Simulation summary

[DFT (r2SCAN)] Ag5Zn6Al (space group Immm): unscreened plasma energy of free electrons = 8.02 eV, least unscreened plasma energy over polarisations = 7.45 eV, lowest plasmon = 9.99 eV, plasmonic quality −ε1/ε2 at 633 nm = 1.1, sunlight absorbed by an opaque piece = 20 %, daylight through a 10 nm film = 20 %
[DFT (r2SCAN)] Y2Pt4InGa3 (space group P-4m2): unscreened plasma energy of free electrons = 4.59 eV, least unscreened plasma energy over polarisations = 3.77 eV, lowest plasmon = 13.79 eV, plasmonic quality −ε1/ε2 at 633 nm = 0.49, sunlight absorbed by an opaque piece = 39 %, daylight through a 10 nm film = 38 %
[DFT (r2SCAN)] Ca5LaTl6 (space group Cmmm): unscreened plasma energy of free electrons = 4.89 eV, least unscreened plasma energy over polarisations = 4.26 eV, lowest plasmon = 10.54 eV, plasmonic quality −ε1/ε2 at 633 nm = 0.80, sunlight absorbed by an opaque piece = 31 %, daylight through a 10 nm film = 35 %
[DFT (r2SCAN)] USc2NbC4 (space group P2/m): unscreened plasma energy of free electrons = 3.15 eV, least unscreened plasma energy over polarisations = 2.58 eV, lowest plasmon = 19.32 eV, sunlight absorbed by an opaque piece = 54 %, daylight through a 10 nm film = 25 %, width of hyperbolic range = 0.00 eV
[DFT (r2SCAN)] NbV4W3 (space group Pmmm): unscreened plasma energy of free electrons = 6.78 eV, least unscreened plasma energy over polarisations = 6.03 eV, lowest plasmon = 11.99 eV, sunlight absorbed by an opaque piece = 35 %, daylight through a 10 nm film = 17 %, width of hyperbolic range = 0.00 eV
[DFT (r2SCAN)] FeNi3 (space group P4/mmm): unscreened plasma energy of free electrons = 6.94 eV, least unscreened plasma energy over polarisations = 6.24 eV, lowest plasmon = 11.70 eV, plasmonic quality −ε1/ε2 at 633 nm = 0.34, sunlight absorbed by an opaque piece = 30 %, daylight through a 10 nm film = 17 %
[DFT (r2SCAN)] V4AgGaC2 (space group P-6m2): unscreened plasma energy of free electrons = 3.24 eV, least unscreened plasma energy over polarisations = 2.21 eV, lowest plasmon = 13.23 eV, sunlight absorbed by an opaque piece = 43 %, daylight through a 10 nm film = 22 %, width of hyperbolic range = 0.00 eV
[DFT (r2SCAN)] Sr5AgIn4 (space group P4/mmm): unscreened plasma energy of free electrons = 4.91 eV, least unscreened plasma energy over polarisations = 4.32 eV, lowest plasmon = 9.99 eV, plasmonic quality −ε1/ε2 at 633 nm = 0.86, sunlight absorbed by an opaque piece = 34 %, daylight through a 10 nm film = 42 %
[DFT (r2SCAN)] MgPd14Sn (space group P4/mmm): unscreened plasma energy of free electrons = 4.40 eV, least unscreened plasma energy over polarisations = 3.91 eV, plasmonic quality −ε1/ε2 at 633 nm = 0.67, sunlight absorbed by an opaque piece = 30 %, daylight through a 10 nm film = 25 %, width of hyperbolic range = 0.00 eV
[DFT (r2SCAN)] TaNiCu (space group P-6m2): unscreened plasma energy of free electrons = 5.74 eV, least unscreened plasma energy over polarisations = 5.19 eV, lowest plasmon = 16.42 eV, sunlight absorbed by an opaque piece = 40 %, daylight through a 10 nm film = 15 %, width of hyperbolic range = 0.00 eV
[DFT (r2SCAN)] LaAgAu (space group Immm): unscreened plasma energy of free electrons = 4.57 eV, least unscreened plasma energy over polarisations = 3.73 eV, lowest plasmon = 10.53 eV, plasmonic quality −ε1/ε2 at 633 nm = 1.0, sunlight absorbed by an opaque piece = 35 %, daylight through a 10 nm film = 42 %
[DFT (r2SCAN)] Ca2LaSi4 (space group Immm): unscreened plasma energy of free electrons = 3.45 eV, least unscreened plasma energy over polarisations = 2.71 eV, lowest plasmon = 13.61 eV, sunlight absorbed by an opaque piece = 52 %, daylight through a 10 nm film = 44 %, width of hyperbolic range = 0.00 eV
[DFT (r2SCAN)] HfAl2 (space group I41/amd): unscreened plasma energy of free electrons = 3.91 eV, least unscreened plasma energy over polarisations = 3.14 eV, lowest plasmon = 16.60 eV, sunlight absorbed by an opaque piece = 41 %, daylight through a 10 nm film = 20 %, width of hyperbolic range = 0.00 eV
[DFT (r2SCAN)] Ta2MoB6 (space group P6/mmm): unscreened plasma energy of free electrons = 6.02 eV, least unscreened plasma energy over polarisations = 5.82 eV, plasmonic quality −ε1/ε2 at 633 nm = 0.71, sunlight absorbed by an opaque piece = 24 %, daylight through a 10 nm film = 20 %, width of hyperbolic range = 0.00 eV
[DFT (r2SCAN)] Hf2SnN (space group R3m): unscreened plasma energy of free electrons = 5.29 eV, least unscreened plasma energy over polarisations = 3.24 eV, lowest plasmon = 16.87 eV, sunlight absorbed by an opaque piece = 41 %, daylight through a 10 nm film = 26 %, width of hyperbolic range = 0.00 eV
[DFT (r2SCAN)] CaAgIn2 (space group Cmcm): unscreened plasma energy of free electrons = 4.40 eV, least unscreened plasma energy over polarisations = 3.75 eV, lowest plasmon = 11.28 eV, plasmonic quality −ε1/ε2 at 633 nm = 0.06, sunlight absorbed by an opaque piece = 37 %, daylight through a 10 nm film = 20 %
[DFT (r2SCAN)] Ag3Au7Sn2 (space group P2/m): unscreened plasma energy of free electrons = 6.46 eV, least unscreened plasma energy over polarisations = 6.18 eV, plasmonic quality −ε1/ε2 at 633 nm = 2.0, sunlight absorbed by an opaque piece = 19 %, daylight through a 10 nm film = 37 %, width of hyperbolic range = 0.00 eV
[r2SCAN+rVV10] Ba3Bi2O (space group Cmcm): unscreened plasma energy of free electrons = 3.64 eV, least unscreened plasma energy over polarisations = 0.20 eV, lowest plasmon = 2.13 eV, width of clear window above plasmon = 0.00 eV, sunlight absorbed by an opaque piece = 58 %, daylight through a 10 nm film = 61 %
[DFT (r2SCAN)] Pd7SnP2Te2 (space group I4/mmm): unscreened plasma energy of free electrons = 4.77 eV, least unscreened plasma energy over polarisations = 1.02 eV, lowest plasmon = 16.18 eV, plasmonic quality −ε1/ε2 at 633 nm = 0.56, sunlight absorbed by an opaque piece = 33 %, daylight through a 10 nm film = 21 %
[DFT (r2SCAN)] YPd6Ge (space group P4/mmm): unscreened plasma energy of free electrons = 3.76 eV, least unscreened plasma energy over polarisations = 3.54 eV, lowest plasmon = 9.72 eV, sunlight absorbed by an opaque piece = 43 %, daylight through a 10 nm film = 17 %, width of hyperbolic range = 0.00 eV
[DFT (r2SCAN)] Mo3S3Br (space group R-3): unscreened plasma energy of free electrons = 1.54 eV, least unscreened plasma energy over polarisations = 1.44 eV, lowest plasmon = 22.59 eV, sunlight absorbed by an opaque piece = 62 %, daylight through a 10 nm film = 34 %, width of hyperbolic range = 0.00 eV
[DFT (r2SCAN)] RuPtZnAl (space group F-43m): unscreened plasma energy of free electrons = 6.12 eV, lowest plasmon = 8.63 eV, sunlight absorbed by an opaque piece = 43 %, daylight through a 10 nm film = 31 %, mean interband ε2 from 800 to 2500 nm = 14
[DFT (r2SCAN)] In5Ga2 (space group P-1): unscreened plasma energy of free electrons = 7.23 eV, least unscreened plasma energy over polarisations = 6.50 eV, lowest plasmon = 11.55 eV, plasmonic quality −ε1/ε2 at 633 nm = 1.7, sunlight absorbed by an opaque piece = 15 %, daylight through a 10 nm film = 14 %
[DFT (r2SCAN)] VNi5In (space group P4/mmm): unscreened plasma energy of free electrons = 2.15 eV, least unscreened plasma energy over polarisations = 1.93 eV, lowest plasmon = 11.25 eV, plasmonic quality −ε1/ε2 at 633 nm = 0.20, sunlight absorbed by an opaque piece = 32 %, daylight through a 10 nm film = 12 %
[r2SCAN+rVV10] NiSe2Br (space group C2/m): unscreened plasma energy of free electrons = 2.07 eV, least unscreened plasma energy over polarisations = 0.71 eV, lowest plasmon = 20.35 eV, sunlight absorbed by an opaque piece = 53 %, daylight through a 10 nm film = 37 %, width of hyperbolic range = 0.13 eV
[DFT (r2SCAN)] Ba2Pt6ZnAs (space group C2/m): unscreened plasma energy of free electrons = 3.06 eV, least unscreened plasma energy over polarisations = 1.84 eV, lowest plasmon = 11.41 eV, sunlight absorbed by an opaque piece = 48 %, daylight through a 10 nm film = 24 %, width of hyperbolic range = 0.00 eV
[DFT (r2SCAN)] Heusler Co2HfSn (space group Fm-3m): unscreened plasma energy of free electrons = 3.26 eV, lowest plasmon = 17.80 eV, sunlight absorbed by an opaque piece = 55 %, daylight through a 10 nm film = 19 %, mean interband ε2 from 800 to 2500 nm = 7.7
[r2SCAN+rVV10] NdTe2 (space group P4/nmm): unscreened plasma energy of free electrons = 4.86 eV, least unscreened plasma energy over polarisations = 0.50 eV, lowest plasmon = 15.57 eV, sunlight absorbed by an opaque piece = 54 %, daylight through a 10 nm film = 60 %, width of hyperbolic range = 1.21 eV
[DFT (r2SCAN)] Sc2ZnIn (space group P4/mmm): unscreened plasma energy of free electrons = 3.31 eV, least unscreened plasma energy over polarisations = 2.95 eV, lowest plasmon = 13.06 eV, plasmonic quality −ε1/ε2 at 633 nm = 0.03, sunlight absorbed by an opaque piece = 47 %, daylight through a 10 nm film = 24 %
[DFT (r2SCAN)] Nb3Ru2Ir (space group Cmmm): unscreened plasma energy of free electrons = 6.18 eV, least unscreened plasma energy over polarisations = 5.90 eV, lowest plasmon = 12.29 eV, sunlight absorbed by an opaque piece = 36 %, daylight through a 10 nm film = 11 %, width of hyperbolic range = 0.00 eV
[DFT (r2SCAN)] La2RhAgC (space group P4/mmm): unscreened plasma energy of free electrons = 3.88 eV, least unscreened plasma energy over polarisations = 3.66 eV, lowest plasmon = 7.75 eV, plasmonic quality −ε1/ε2 at 633 nm = 0.10, sunlight absorbed by an opaque piece = 47 %, daylight through a 10 nm film = 30 %
[DFT (r2SCAN)] SmZn5 (space group P6/mmm): unscreened plasma energy of free electrons = 4.85 eV, least unscreened plasma energy over polarisations = 4.57 eV, lowest plasmon = 12.81 eV, sunlight absorbed by an opaque piece = 41 %, daylight through a 10 nm film = 19 %, width of hyperbolic range = 0.00 eV